When Au3 Ba2 Ge4 Mg1 [P-4m2] is calculated with r2SCAN (remark: metallic, and in good metals electrons carry most of the heat), the bulk-to-shear modulus ratio is 2.04, the longitudinal wave velocity is 3.66 km/s, the shear-wave speed cs is 1.99 km/s, the vm is 2.22 km/s, the Debye temperature TD is 232 K and the minimum phonon thermal conductivity is 0.52 W/(m K). When Cu1 Fe1 Ni2 [P4/mmm] is calculated with r2SCAN, the local magnetic moment on Fe is 2.98 Bohr magnetons and the local magnetic moment on Ni is 0.63 Bohr magnetons.